DFT results

formula, space group, system, method, remark, result
"O-deficient, N-doped monoclinic ZrO2 (P21/c), 3.12% of anion sites holding N and 1.56% of O sites empty for charge neutrality", -, "Zr32O61N2 supercell in its lowest-energy orientation, clamped to the 0% biaxially strained (111) plane of the polar phase", r2SCAN+rVV10, not checked against measurements; the monoclinic phase is strongly distorted, shortest axis of the pseudocubic unit cell 5.101 Å; intermediate axis length of the pseudocubic unit cell 5.190 Å; longest edge of the pseudocubic cell 5.394 Å
diamond-cubic Ge, "Fd-3m, No. 227", "Mn at an interstitial site, most favourable atomic arrangement for each defect charge", r²SCAN, -, "ΔV_rel (q = +2, EF = EV) 16.2 Å^3; relaxation volume ΔV_rel of the +2 charge state, Fermi energy at the conduction band edge 31.2 Å^3; ∂E^f/∂ε_biax, (001) plane, tensile ε > 0, q = +2, EF = VBM -95 meV/%; slope of defect formation energy vs. tensile strain, uniaxial stress along [110], charge +2, Fermi level at the valence band edge -47 meV/%"
Al, "Fm-3m, No. 225", "unsupported (111) film with a thickness of 2.99 nm, made, 13-atomic-layer-thick film", r²SCAN, -, "optimized spacing between layers 1 and 2, counted from the top surface 2.318 Å; optimized spacing between layers 2 and 3, counted from the top surface 2.296 Å; optimized spacing between layers 3 and 4, counted from the top surface 2.309 Å"
the gas-phase reaction Mo(CO)5(N2) → Mo(CO)4(N2) + CO, -, -, r2SCAN-D4//PBE0-D3(BJ), this method missed its lab check, bond dissociation enthalpy (BDE) at 298 K 166.0 kJ mol⁻¹
gas-phase formation of Sn(CH3O)Cl3 and HCl from SnCl4 and CH3OH by protonolysis, -, -, PBE0-D3(BJ)//ωB97X-D3(BJ), the same calculation in ωB97M-V missed its lab check on activation energies; the saddle lies below the separated products, "ΔH‡ (298 K, singlet path, vs. separated reactants) 42.3 kJ mol⁻¹"
gaseous TiEtCl, -, name: chloro(ethyl)titanium, ωB97M-V//ωB97X-D3(BJ), a ground state's spin is unsure, "proportion of Ti 3d character in the extra electron's orbital at the rearranged anion geometry 82 %; proportion of Ti 4s character in the extra electron's orbital at the rearranged anion geometry 5 %; proportion of the rearranged anion's extra-electron orbital not accounted for by shells occupied in the isolated atoms 9 %; excess-electron orbital RMS radius, rearranged anion 1.5 Å"
"β-Si3N4 (0001) surface with NH2 and NH densities of 6.0 and 6.0 nm⁻², respectively", -, "reaction N-H* + Ir(acac)3 → N-Ir(acac)2* + Hacac (first ligand exchange), cell cross-section 1.50 nm² parallel to the surface", rev-vdW-DF2//r2SCAN+rVV10, not checked against measurements; a structure isn't fully relaxed, "E_ads before reaction (negative = bound) -0.81 eV; ΔE_rxn from the separated reactants to the separated products 0.92 eV; energy change from the separated reactants to the separated products, at the energetically preferred site found 0.96 eV; reaction energy from separated reactants to adsorbed products, before desorption 0.22 eV"
"tetragonal (P42/nmc) ZrO2 with La on 12.5% of the cation sites and compensating vacancies on 3.12% of the O sites, with the dopants clustered on neighbouring sites", -, "supercell of Zr28La4O62, σij = 0 for all components", DFT-LDA, the same calculation in r2SCAN+rVV10 missed its lab check, "εr^S (static, mean) 42.9; minimum principal static dielectric constant (clamped, constant strain) 23.3; ε2^S (static, ε1^S ≤ ε2^S ≤ ε3^S, principal values) 43.8; ε_max^S (static, largest principal value) 61.7"
Ru_Si defect 3.5 Å beneath the Ni-terminated (100) surface of δ-Ni2Si, -, lattice parameters b < a < c, r2SCAN+rVV10 on rescaled rev-vdW-DF2 geometries, "the same calculation in rev-vdW-DF2 missed its lab check on pure metals; the clean slab may be magnetic; metastable, as a structure with a displaced host atom lies lower", substitution energy of Ru for Si relative to bulk Ru and bulk Si 3.42 eV
amorphous AlOF, -, "reaction Al* + 3 F* + 2 C2H6(g) → Al vacancy + AlF(C2H5)2(g) + 2 HF(g) at a top Al atom (originally bonded to 4 F and 2 O), in a rebuilt form of the surface, 1.39 nm² cell", ωB97M-V//r2SCAN+rVV10, r2SCAN+rVV10 missed its lab check on which materials etch; one site of one small amorphous model, net reaction energy per atom removed 9.28 eV
decomposition of surface-bound cyclo[C(C(CH2)(CH3))CHCHC(CH3)CHCH] to adsorbed cyclo[C(C(CH)(CH3))CHCHC(CH3)CHCH] and adsorbed H over Ru(0001), -, -, rev-vdW-DF2, this method missed its lab check, reaction barrier measured from the adsorbed reactant 0.44 eV; transition-state energy relative to the gas-phase reactant -3.55 eV
gaseous HfF(NH3), -, name: amminefluorohafnium, B2GP-PLYP-D3(BJ)//ωB97X-D3(BJ), not checked against measurements, VIE 5.95 eV; adiabatic IE 5.94 eV; VEA 0.07 eV